According to GGA-PBEsol, orthorhombic CsGdZnTe₃ (Cmcm, no. 63) has a maximum spin magnetic moment on a single atom of 6.934 Bohr magnetons.
According to SevenNet-l3i5 (machine-learned potential), monoclinic HfTiNi₂SiGe (Cm, no. 8) has a K0 of 151 GPa.
At the r²SCAN level, the (010) facet of orthorhombic Au₈Ag₃Al₂ (Cmmm, no. 65) (d_slab = 7.5 Å) (remark: doubtful: the k-mesh, or the interpolation on it, may be too coarse) shows a workfunction of 4.28 eV.
At the SCAN+rVV10 level, an In_Mg center in orthorhombic CaMgCu (Pbcm, no. 57) (1/8 substitution) (remark: doubtful: it includes the strain energy of another functional's geometry) shows an energy of substitution of -0.76 eV.
At the GGA-PBEsol level, Mn2Ni12InGa (I4/mmm) shows an electronic DOS in a window of about ±0.4 eV centered on the Fermi energy of 1.124 states/eV per atom, a spin polarisation near the Fermi level of 3.44 %, a maximum spin magnetic moment on a single atom of 3.015 Bohr magnetons and a ΔE_mix vs. P4/mmm MnNi₆Ga and P4/mmm MnNi₆In of 7.880 meV per atom.
According to HSE12, cubic NbVW₂ (F-43m, no. 216) has an electronic DOS in a window of about ±0.4 eV centered on the Fermi energy of 0.706 states/eV per atom.
According to HSE, an isolated sheet of hexagonal MoTe₂ (P-6m2, no. 187) (layer count 1) has an E_vac − E_VBM of 5.18 eV. In experiments on MoTe2 (P63/mmc), the ionisation energy is 4.9 eV ((0001) face, photoemission).
At the r2SCAN+D3(BJ) level, a neutral V_N center (next to 3 Ca and 3 Sn) in rhombohedral Ca₄Sn₃GeN₈ (R-3m, no. 166) (vs. pure elements, 32 atoms/cell) (remark: doubtful: it includes the strain energy of another functional's geometry) shows an E_form of 3.06 eV.
At the LDA level, Ca3Cu2Al7 (C2/m) shows an electronic DOS in a window of about ±0.4 eV centered on the Fermi energy of 0.388 states/eV per atom.
According to r2SCAN+SOC, cubic In₇Al (Fm-3m, no. 225) (remark: doubtful) has an electronic DOS in a window of about ±0.4 eV centered on the Fermi energy of 0.543 states/eV per atom.
According to GGA-PBEsol, Sb substituting for Sn (next to 12 Nb) in Ta2Nb10Sn3As (Pmmm) (1 in 6) has an electronic DOS in a window of about ±0.4 eV centered on the Fermi energy of 0.948 states/eV per atom.
According to r²SCAN, the (11-20) facet of trigonal Mg₆Ir₂Ag (P-3m1, no. 164) (d_slab = 6.8 Å) has a workfunction of 4.00 eV.